DFT results

DFT (LDA) predicts that a (0001) film of CrCo3 (about 8 Å thick, with Ir for the outermost Co) has a net magnetization of 0.00 μ_B/atom.

DFT (LDA) predicts that DyCd$_{2}$ in P6/mmm, no. 191 has a net magnetization of 1.57 μ_B/atom.

DFT (LDA) predicts that MgCu3O4 in Cmmm has a net magnetization of 0.22 μ_B/atom.

DFT (LDA) predicts that a (101) film of Fe3Pt2Pd (about 10 Å thick ({301} on the underlying tetragonal axes), with Ag for the outermost Pt) has a net magnetization of 1.57 μ_B/atom.

PBEsol+SOC predicts that the (100) facet of Mn$_{2}$Fe$_{5}$Al in I4/mmm, no. 139 (3.9 Å thin film) (remark: doubtful) has a net magnetization of 1.17 μ_B/atom.

DFT (LDA) gives Mo4AlS8 in I-4m2 a net magnetization of 0.00 μ_B/atom.

DFT (r2SCAN) gives Cr4AgZnSe8 in F-43m a net magnetization of 0.81 μ_B/atom.

hybrid DFT (HSE06) predicts that the (11$\bar{2}$0) facet of Mn$_{3}$Fe$_{2}$Co$_{2}$ in R$\bar{3}$m, no. 166 (3.6 Å thin film) has a net magnetization of 3.07 μ_B/atom.

DFT (PBEsol) gives the (010) facet of Pt$_{3}$Ni$_{4}$ in Immm, no. 71 (3.6 Å thin film) a net magnetization of 0.57 μ_B/atom.

DFT (PBEsol) predicts that the (100) facet of TaCo$_{2}$Ni in I$\bar{4}$m2, no. 119 (3.6 Å thin film) has a net magnetization of 0.26 μ_B/atom.

DFT (PBEsol) gives KV$_{2}$Br$_{5}$Cl in Cm, no. 8 a net magnetization of 0.56 μ_B/atom.

DFT (r2SCAN) predicts that the (10$\bar{1}$1) facet of Ti$_{6}$Co$_{7}$ in R$\bar{3}$m, no. 166 (12.1 Å thin film) (remark: doubtful) has a net magnetization of 0.35 μ_B/atom.